Calculated properties

At the ωB97M-V/SMD//B3LYP-D4 with no outer waters level, [Sn(NH3)(OH)(H2O)2]+ in water (distorted seesaw, singlet) shows a Sn–NH3 Wiberg bond index of 0.46, a Sn–OH Wiberg bond index of 0.66 and a Sn–O(H2O) WBI of 0.21.